Q: What does HSE06 give for Hg on Ga's site in InGaZnO4 (P2/m) (Ga and Zn ordered in rows, charge 0, spin 1/2, about Cs symmetry, nucleus: Hg with 5 O at 2.09 to 2.21 Å, part of the defect, 2.18 Å from the atom with the most spin) (remark: the isotropic part lacks core polarization)?
A: The principal ¹⁹⁹Hg hyperfine value (smallest in size) is -1672 MHz, the principal ¹⁹⁹Hg hyperfine value (middle in size) is -2071 MHz and the principal ¹⁹⁹Hg hyperfine value (largest in size) is -2080 MHz.